First-principles data

single In adatom on bare CoSi2(111), ending in a Si-Co-Si trilayer | r²SCAN+rVV10 | distance to the closest Co atom at the transition state for the easiest surface hop 2.75 Å | transition-state height above the clean surface's topmost atom, for the lowest-barrier hop 1.93 Å | QTAIM (Bader) charge at the saddle point of the lowest-barrier hop 0.47 e | adatom spin moment magnitude (Hirshfeld) at the lowest-barrier hopping saddle point 0.00 Bohr magnetons
one Ag adatom on the Co(0001) surface biaxially compressed by 1.5% | RPBE | closest Co separation at the energetically most favourable adsorption site 2.66 Å | adatom height at the lowest-energy site, relative to the outermost atom of the clean surface 2.24 Å | Bader charge at the preferred adsorption site 0.01 e | absolute Hirshfeld spin moment of the adatom at its most stable site 0.01 Bohr magnetons | E_hcp − E_fcc -0.004 eV